Computed values

Q: What does DFT (PBEsol) give for KLaYMnO₅ (space group Imm2)?
A: The formation energy is -2.69 eV per atom.

Q: What does r2SCAN+SOC give for YSc5S6 (space group C2/m)?
A: The formation energy is -2.16 eV per atom.

Task: estimate the HSE06 hybrid DFT result for SrZn4Ge3 (space group P4/mmm).
Answer: formation energy -0.23 eV per atom

Task: estimate the MACE-MPA-0 (machine-learned potential) result for the magnesium antimonide Mg₅Sb (space group Cmmm).
Answer: formation energy -0.09 eV per atom

Q: What does SCAN give for the palladium gallium oxide PdGaO₂ (space group P6₃/mmc) (remark: doubtful: it includes the strain energy of another functional's geometry)?
A: The formation energy is -1.47 eV per atom.

Q: What does vdW-DF2 give for the nickel gold tin antimonide NiAuSn₈Sb₁₀ (space group Cmmm) (remark: doubtful: it includes the strain energy of another functional's geometry)?
A: The formation energy is 0.21 eV per atom.

Task: estimate the rMS-RPBEl result for the scandium iron silicide ScFeSi (space group P4/nmm) (remark: doubtful: it includes the strain energy of another functional's geometry).
Answer: formation energy -0.60 eV per atom

Task: estimate the GAM result for the manganese nickel sulfide MnNiS₄ (space group C2/m) (remark: doubtful: it includes the strain energy of another functional's geometry).
Answer: formation energy 0.05 eV per atom

Task: estimate the r2SCAN meta-GGA result for the scandium oxide Sc₂O (space group I4₁/amd).
Answer: formation energy -2.17 eV per atom

Task: estimate the HSE06 hybrid DFT result for Ba₃Ca₃As₂P₄ (space group P6̄2m).
Answer: formation energy -1.18 eV per atom

Task: estimate the PET-MAD-S 1.6 (machine-learned potential) result for the indium gallium aluminum arsenide InGa₂Al₂As₅ (space group Cm).
Answer: formation energy -0.13 eV per atom

Q: What does r2SCAN+D3(BJ) give for Cs₂ReFBr₅ (space group I4mm) (remark: not the ground state)?
A: The formation energy is -1.66 eV per atom.

Q: What does rev-vdW-DF2 give for a 2D sheet of SnGeS₂Se₂ (space group P2₁/m) (layer number N = 1) (remark: doubtful: it includes the strain energy of another functional's geometry)?
A: The formation energy is -0.18 eV per atom.

Q: What does BEEF-vdW give for K₄In₄As₃P (space group P1) (remark: doubtful: it includes the strain energy of another functional's geometry)?
A: The formation energy is -0.40 eV per atom.

Q: What does r2SCAN meta-GGA give for In₆AlP₅Sb₂ (space group R3m)?
A: The formation energy is -0.30 eV per atom.

Q: What does DFT-LDA give for the cesium lithium cadmium oxide CsLiCd₃O₄ (space group Cm)?
A: The formation energy is -1.51 eV per atom.

Task: estimate the HSE06+D3(BJ) result for a 2D sheet of TaSnSSe₃ (space group Pm) (layer number N = 1) (remark: doubtful: it includes the strain energy of another functional's geometry).
Answer: formation energy -0.52 eV per atom

Task: estimate the PET-MAD-S 1.6 (machine-learned potential) result for the tantalum niobium selenide TaNb₄Se₄ (space group I4/m).
Answer: formation energy -0.77 eV per atom

Task: estimate the LAK result for Sb2SeTe2 (space group C2/m) (remark: doubtful: it includes the strain energy of another functional's geometry).
Answer: formation energy -0.05 eV per atom

Task: estimate the HSE06 hybrid DFT result for Hf₂ZrCo₃ intermetallic (space group P4/mmm) (remark: doubtful: it includes the strain energy of another functional's geometry).
Answer: formation energy -0.49 eV per atom

Q: What does r2SCAN+D3(BJ)+SOC give for Cu₁₀Hg₄AlGa intermetallic (space group Cmmm) (remark: doubtful: it includes the strain energy of another functional's geometry)?
A: The formation energy is 0.02 eV per atom.

Q: What does r2SCAN meta-GGA give for Zr4C2NO (space group Cmmm)?
A: The formation energy is -1.77 eV per atom.

Q: What does MACE-MPA-0 (machine-learned potential) give for the potassium sodium copper telluride KNaCu₂Te₂ (space group P3̄m1)?
A: The formation energy is -0.56 eV per atom.

Q: What does HSE06+D3(BJ) give for a 2D sheet of zirconium tin selenide ZrSnSe₄ (space group C2/m) (layer number N = 1) (remark: doubtful: it includes the strain energy of another functional's geometry)?
A: The formation energy is -0.79 eV per atom.

Task: estimate the r2SCAN+rVV10 result for Hf₂Ni₂GaBi intermetallic (space group I4̄2d).
Answer: formation energy -0.55 eV per atom

Q: What does r2SCAN meta-GGA give for Au₂Sn₃ intermetallic (space group R3̄c)?
A: The formation energy is -0.06 eV per atom.

Task: estimate the DFT-LDA result for Cd₅HgS₃Se₃ (space group Cm) (remark: doubtful: it includes the strain energy of another functional's geometry).
Answer: formation energy -0.53 eV per atom

Q: What does PET-OMAD-S (machine-learned potential) give for WAlN2 (space group P3m1)?
A: The formation energy is -0.79 eV per atom.

Task: estimate the HSE06 hybrid DFT result for the strontium calcium zinc silicide SrCa₂Zn₂Si₂ (space group R3̄m) (remark: doubtful: it includes the strain energy of another functional's geometry).
Answer: formation energy -0.38 eV per atom

Q: What does r2SCAN meta-GGA give for YNiAlGa (space group Cmc21)?
A: The formation energy is -0.70 eV per atom.

Task: estimate the MACE-MPA-0 (machine-learned potential) result for MoW₃Cr₂Pd₂N₂ (space group Fmmm).
Answer: formation energy -0.13 eV per atom

Task: estimate the r2SCAN meta-GGA result for Ba₂La₂SiGe₃ (space group Cm).
Answer: formation energy -0.77 eV per atom